Calculations on Al4 W1 (space group Cm, monoclinic) with r2SCAN yield a magnetic moment of 0.00 μ_B/atom.
Calculations on Ge1 In2 N2 O2 (space group Imma, orthorhombic) with r2SCAN+rVV10 yield a magnetic moment of 0.00 μ_B/atom.
With HSE06, we obtain for mercurous tungstate (space group Pc, monoclinic) a magnetic moment of 0.00 μ_B/atom.
With r2SCAN, we obtain for N12 P6 S1 Zn4 (space group I-43m, cubic) a magnetic moment of 0.00 μ_B/atom.